Calculated properties

Crystal, Symmetry, Case, Functional, Remark, Energy of substitution [eV]
NiSb2O4, "P4_2/mbc, #135", "Ge_Sb, 1-in-8 replacement", GGA-PBEsol, not the ground state, 0.26
ytterbium dihydride (YbH2), "Pnma, #62", "Lu_Yb, 1-in-16 replacement", MACE-MPA-0 (machine-learned potential), -, -0.05
ordered W0.5Mo0.5S2, "P-6m2, #187", "vanadium incorporated on the W sublattice, 1-in-4 replacement", PBE+D3(BJ), -, -0.08
SnSiGe2, P3m1, "In substituting for Sn, 1 in 9", MACE-MPA-0 (machine-learned potential), -, 0.27
ordered Ge0.4Si0.6, "C2/m, #12", "Ga_Ge (next to 1 Ge and 3 Si), 1-in-12 replacement", r²SCAN, doubtful, 0.37
NbW3S2Se6, P3m1, "Br substituting for Se (site 1 of 6), 1 in 18", r2SCAN+D3(BJ), -, 1.02
CuPt-ordered InGaSb2, R3m, "Mg substituting for Ga, 1 in 7", GGA-PBE, -, 0.08
HfTiTe4, P-3m1, "Nb substituting for Hf, 1 in 4", PET-MAD-S 1.6 (machine-learned potential), doubtful: it includes the strain energy of another functional's geometry, 1.56
lanthanum aluminate (LaAlO3), "Imma, #74", "Sn_Al, 1-in-8 replacement", GGA-PBEsol, -, 7.16
ordered In0.5Ga0.5N, "Cm, #8", "P_N (site 6 of 6), 1-in-18 replacement", PW91, doubtful: it includes the strain energy of another functional's geometry, 1.20
NaLuS2, R-3m, "Cd substituting for Na, 1 in 7", r2SCAN+SOC, -, 3.03
ordered Cs0.25Rb0.75, "Fm-3m, #225", "Sr_Cs, 1-in-8 replacement", GGA-PBEsol, -, 0.55